First-principles data

θ-Al2O3, migration of the Cl interstitial, path: the lowest for long-range travel along one line, charge -1 by PBEsol (remark: not checked against measurements) => Em 0.37 eV, pressure derivative of the migration barrier, dE_m/dP 1.8 Å³, dE_m/dε for in-plane biaxial strain, (001) plane (ε > 0 in tension) -187 meV/%, strain coefficient of the migration energy under uniaxial tension along [100] -177 meV/%
diffusion of the pair of substitutional Ge and a vacancy on Si sites along the Σ5 (210)[001] symmetric tilt grain boundary in diamond-cubic Si, charge 0 by r²SCAN (remark: not checked against measurements) => diffusion barrier along [001] 2.14 eV, diffusion barrier along [1-20] 2.18 eV, migration barrier along the easiest direction, referenced to bulk 1.63 eV, migration barrier in the easiest direction minus the bulk's, plus the segregation energy -0.24 eV